{"formula": "La2Al2Ge", "sg": "Cmcm", "xc": "r²SCAN", "mean net atomic charge of La from Bader analysis [e]": 1.28, "mean net atomic charge of Al from Bader analysis [e]": -0.23, "mean net atomic charge of Ge from Bader analysis [e]": -2.10}
{"formula": "Cs4Sn2Te7", "sg": "C2/c", "xc": "r²SCAN+rVV10", "mean net atomic charge of Cs from Bader analysis [e]": 0.78, "mean net atomic charge of Sn from Bader analysis [e]": 0.78, "mean net atomic charge of Te from Bader analysis [e]": -0.67}
{"formula": "triclinic C15H11ClN2O3", "sg": "P-1", "xc": "r²SCAN+rVV10", "mean net atomic charge of C from Bader analysis [e]": 0.35, "mean net atomic charge of H from Bader analysis [e]": 0.07, "mean net atomic charge of O from Bader analysis [e]": -1.13, "mean net atomic charge of N from Bader analysis [e]": -1.22, "mean net atomic charge of Cl from Bader analysis [e]": -0.24}
{"formula": "CsCuHgSe2", "sg": "Cmme", "xc": "r²SCAN+rVV10", "mean net atomic charge of Cs from Bader analysis [e]": 0.80, "mean net atomic charge of Cu from Bader analysis [e]": 0.28, "mean net atomic charge of Hg from Bader analysis [e]": 0.36, "mean net atomic charge of Se from Bader analysis [e]": -0.72}
{"formula": "LaHfAuAs3", "sg": "P21/m", "xc": "r²SCAN", "mean net atomic charge of La from Bader analysis [e]": 1.67, "mean net atomic charge of Hf from Bader analysis [e]": 1.84, "mean net atomic charge of Au from Bader analysis [e]": -0.44, "mean net atomic charge of As from Bader analysis [e]": -1.02}
{"formula": "hexagonal Zr9Mo4Ir", "sg": "P6_3/mmc", "xc": "r²SCAN", "mean net atomic charge of Zr from Bader analysis [e]": 0.88, "mean net atomic charge of Mo from Bader analysis [e]": -1.31, "mean net atomic charge of Ir from Bader analysis [e]": -2.72}
{"formula": "triclinic C6H34B20N2O2", "sg": "P-1", "xc": "r²SCAN+rVV10", "mean net atomic charge of C from Bader analysis [e]": 0.29, "mean net atomic charge of H from Bader analysis [e]": -0.18, "mean net atomic charge of B from Bader analysis [e]": 0.48, "mean net atomic charge of O from Bader analysis [e]": -1.23, "mean net atomic charge of N from Bader analysis [e]": -1.42}
{"formula": "hexagonal Y6In2Al", "sg": "P-62m", "xc": "r²SCAN", "mean net atomic charge of Y from Bader analysis [e]": 1.22, "mean net atomic charge of In from Bader analysis [e]": -2.33, "mean net atomic charge of Al from Bader analysis [e]": -2.67}
{"formula": "rhombohedral CsMo6Te7", "sg": "R-3", "xc": "r²SCAN+rVV10", "mean net atomic charge of Cs from Bader analysis [e]": 0.79, "mean net atomic charge of Mo from Bader analysis [e]": 0.53, "mean net atomic charge of Te from Bader analysis [e]": -0.57}
{"formula": "monoclinic SnTa2Te4", "sg": "P2_1/c", "xc": "r²SCAN+rVV10", "mean net atomic charge of Sn from Bader analysis [e]": 0.05, "mean net atomic charge of Ta from Bader analysis [e]": 1.13, "mean net atomic charge of Te from Bader analysis [e]": -0.58}
{"formula": "tetragonal SrMgRh", "sg": "P4/nmm", "xc": "r²SCAN", "mean net atomic charge of Sr from Bader analysis [e]": 1.21, "mean net atomic charge of Mg from Bader analysis [e]": 1.44, "mean net atomic charge of Rh from Bader analysis [e]": -2.65}
{"formula": "monoclinic potassium dihydrogen phosphate", "sg": "Cc", "xc": "r²SCAN", "mean net atomic charge of K from Bader analysis [e]": 0.90, "mean net atomic charge of H from Bader analysis [e]": 0.67, "mean net atomic charge of P from Bader analysis [e]": 3.87, "mean net atomic charge of O from Bader analysis [e]": -1.52}